DFT results

Formula  Case  Theory  Remark  σ_peak (O K-edge absorption, 1st of 4 peaks) [Mb]  Cross section at the 2nd of 4 maxima in the O K-edge NEXAFS [Mb]  Maximum cross-section of the 3rd of 4 peaks in the O K-edge absorption spectrum [Mb]  O K-edge XAS peak cross-section (peak 4 of 4) [Mb]
a-InGaZnO4 (cooling rate 270 K/ps)  O atom (neighbours Zn at 1.99 Å (which has 4 O), In at 2.13 Å (5 O), In at 2.29 Å (5 O), In at 2.37 Å (6 O)), no defects, quench #3, broadening = 1 eV, energy calibrated to expt. ZnO peak  r²SCAN with a full core hole  not checked against measurements; a learned potential made the glass  0.90  0.91  0.92  0.33